the gas-phase dissociative ionization e⁻ + AlCl2(NHMe) → AlCl(NHMe) + Cl⁺ + 2 e⁻ was studied in r2SCAN-D4//ωB97X-D3(BJ) (remark: not checked against measurements), where its thermochemical onset at 0 K equals 18.03 eV. Within B2GP-PLYP-D3(BJ)//ωB97X-D3(BJ), O⁻ formation from gaseous MnO(OH) by electron-induced ion-pair dissociation, leaving Mn(OH)⁺ (remark: not checked against measurements) is found to have a thermochemical onset at 0 K of 9.96 eV. Within PBE0-D3(BJ)//ωB97X-D3(BJ), the gas-phase DEA channel Co(SiCl3) + e⁻ → Co⁻ + SiCl3 (remark: not checked against measurements) is found to have a thermochemical onset at 0 K of 1.72 eV. Within r2SCAN-D4//ωB97X-D3(BJ), the gas-phase dissociative electron attachment e⁻ + PMe2(OtBu) → PMe(OtBu) + CH3⁻ (remark: not checked against measurements) is found to have a thermochemical onset at 0 K of 2.88 eV. Within r2SCAN-D4//ωB97X-D3(BJ), the gas-phase dissociative electron attachment e⁻ + Ni(PMe3) → Ni⁻ + PMe3 (remark: not checked against measurements; the double hybrid and the other functionals disagree; a ground state's spin is unsure) is found to have a thermochemical onset at 0 K of 0.60 eV. Within ωB97M-V//ωB97X-D3(BJ), the gas-phase dissociative electron attachment e⁻ + SiMeI3 → SiMeI2⁻ + I (remark: not checked against measurements) is found to have a thermochemical onset at 0 K of 0.33 eV. Within PBE0-D3(BJ)//ωB97X-D3(BJ), the gas-phase dissociative ionization e⁻ + SiH3(NEtMe) → SiH2(NEtMe)⁺ + H + 2 e⁻ (remark: not checked against measurements) is found to have a thermochemical onset at 0 K of 9.85 eV. I⁻ formation from gaseous MnI(CO)3 by electron-induced ion-pair dissociation, leaving Mn(CO)3⁺ was studied in r2SCAN-D4//ωB97X-D3(BJ) (remark: not checked against measurements; a ground state's spin is unsure), where its thermochemical onset at 0 K equals 7.39 eV. the gas-phase dissociative electron attachment e⁻ + AlMe2(dmae) → AlMe(dmae)⁻ + CH3 (dmae: 2-dimethylaminoethoxo) was studied in PBE0-D3(BJ)//ωB97X-D3(BJ) (remark: not checked against measurements), where its thermochemical onset at 0 K equals 3.29 eV. H⁻ formation from gaseous Si2H5Cl by electron-induced ion-pair dissociation, leaving SiH3SiHCl⁺ (parent molecule: chlorodisilane) was studied in PBE0-D3(BJ)//ωB97X-D3(BJ) (remark: not checked against measurements), where its thermochemical onset at 0 K equals 10.45 eV. the gas-phase electron-impact dissociative ionization e + AlFBr2 → AlFBr⁺ + Br + 2e was studied in PBE0-D3(BJ)//ωB97X-D3(BJ) (remark: not checked against measurements), where its thermochemical onset at 0 K equals 12.27 eV. the gas-phase ion-pair formation e⁻ + TeH(OSiMe3) → TeH⁻ + OSiMe3⁺ (rearranged) + e⁻ was studied in B2GP-PLYP-D3(BJ)//ωB97X-D3(BJ) (remark: not checked against measurements), where its thermochemical onset at 0 K equals 6.66 eV. Within r2SCAN-D4//ωB97X-D3(BJ), the gas-phase ion-pair formation e⁻ + InMe3(CO) → InMe3⁻ + CO⁺ + e⁻ (remark: not checked against measurements) is found to have a thermochemical onset at 0 K of 13.68 eV. O⁻ formation from gaseous TeOCl2 by electron-induced ion-pair dissociation, leaving TeCl2⁺ was studied in r2SCAN-D4//ωB97X-D3(BJ) (remark: not checked against measurements), where its thermochemical onset at 0 K equals 11.11 eV. Within PBE0-D3(BJ)//ωB97X-D3(BJ), the gas-phase dissociative electron attachment e⁻ + SiHEt → SiH⁻ + C2H5 (remark: not checked against measurements) is found to have a thermochemical onset at 0 K of 1.53 eV. Within CCSD(T)//ωB97X-D3(BJ), the gas-phase electron-impact dissociative ionization e + HfH2F2 → HfH2F⁺ + F + 2e (remark: not checked against measurements) is found to have a thermochemical onset at 0 K of 14.72 eV. the electron-attachment-induced cleavage of vapor-phase GaH2Cl into neutral GaHCl and the atomic hydrogen anion was studied in B2GP-PLYP-D3(BJ)//ωB97X-D3(BJ) (remark: not checked against measurements), where its thermochemical onset at 0 K equals 2.74 eV. Within ωB97M-V//ωB97X-D3(BJ), the gas-phase dissociative ionization e⁻ + Al(SH) → Al + SH⁺ + 2 e⁻ (remark: not checked against measurements) is found to have a thermochemical onset at 0 K of 14.36 eV. the gas-phase dissociative electron attachment e⁻ + FeI2(CO)2 → FeI(CO)2⁻ + I was studied in B2GP-PLYP-D3(BJ)//ωB97X-D3(BJ) (remark: not checked against measurements; a ground state's spin is unsure), where its thermochemical onset at 0 K equals -0.02 eV. dissociative ionization of gaseous Zr(OH)3 to Zr(OH)2⁺ + OH + 2e⁻ by electron impact was studied in ωB97M-V//ωB97X-D3(BJ) (remark: not checked against measurements), where its thermochemical onset at 0 K equals 11.79 eV. the gas-phase dissociative electron attachment e⁻ + CHF2CN → CHFCN + F⁻ (parent molecule: difluoroacetonitrile) was studied in B2GP-PLYP-D3(BJ)//ωB97X-D3(BJ) (remark: not checked against measurements), where its thermochemical onset at 0 K equals 1.14 eV. the gas-phase dissociative ionization e⁻ + Zr(NEt2) → Zr + NEt2⁺ (rearranged) + 2 e⁻ was studied in PBE0-D3(BJ)//ωB97X-D3(BJ) (remark: not checked against measurements; a ground state's spin is unsure; an atom's spin-orbit lowering may be too small), where its thermochemical onset at 0 K equals 8.63 eV. Within B2GP-PLYP-D3(BJ)//ωB97X-D3(BJ), the electron-attachment-induced cleavage of vapor-phase MoH(CO)5 into neutral Mo(CO)5 and the atomic hydrogen anion (remark: not checked against measurements) is found to have a thermochemical onset at 0 K of 0.86 eV. the gas-phase dissociative ionization e⁻ + CH2Ph → Ph⁺ + CH2 + 2 e⁻ (parent molecule: benzyl radical) was studied in ωB97M-V//ωB97X-D3(BJ) (remark: not checked against measurements), where its thermochemical onset at 0 K equals 13.38 eV. the gas-phase dissociative ionization e⁻ + SiMeEt → SiMe + C2H5⁺ + 2 e⁻ was studied in CCSD(T)//ωB97X-D3(BJ) (remark: not checked against measurements), where its thermochemical onset at 0 K equals 11.08 eV. the reaction MoBr2(CO)4(g) + e⁻ → MoBr2(CO)3(g) + CO⁺(g) + 2e⁻ was studied in PBE0-D3(BJ)//ωB97X-D3(BJ) (remark: not checked against measurements; a ground state's spin is unsure), where its thermochemical onset at 0 K equals 15.11 eV. Within PBE0-D3(BJ)//ωB97X-D3(BJ), the electron-induced breakup of a free CH2FCH2F molecule into structurally rearranged CH2FCH2⁺, a neutral fluorine atom and 2 outgoing electrons (parent molecule: 1,2-difluoroethane) is found to have a thermochemical onset at 0 K of 12.37 eV. Within PBE0-D3(BJ)//ωB97X-D3(BJ), the gas-phase ion-pair formation e⁻ + GeH(OMe)2 → GeH(OMe)⁻ + OCH3⁺ (rearranged) + e⁻ (remark: not checked against measurements) is found to have a thermochemical onset at 0 K of 8.75 eV. the gas-phase ion-pair formation e⁻ + MoO(NMe2)2 → Mo(NMe2)2⁺ + O⁻ + e⁻ was studied in PBE0-D3(BJ)//ωB97X-D3(BJ) (remark: not checked against measurements), where its thermochemical onset at 0 K equals 10.83 eV. the gas-phase dissociative ionization e⁻ + AlMe2(OPh) → AlMe(OPh) + CH3⁺ + 2 e⁻ was studied in B2GP-PLYP-D3(BJ)//ωB97X-D3(BJ) (remark: not checked against measurements), where its thermochemical onset at 0 K equals 13.25 eV. Within PBE0-D3(BJ)//ωB97X-D3(BJ), the gas-phase ion-pair formation e⁻ + Co(MeCp)(CO)2 → Co(CO)2⁺ + MeCp⁻ + e⁻ (remark: not checked against measurements) is found to have a thermochemical onset at 0 K of 8.65 eV. Within ωB97M-V//ωB97X-D3(BJ), the gas-phase dissociative electron attachment e⁻ + ZnHEt → ZnH + C2H5⁻ (remark: not checked against measurements) is found to have a thermochemical onset at 0 K of 3.10 eV.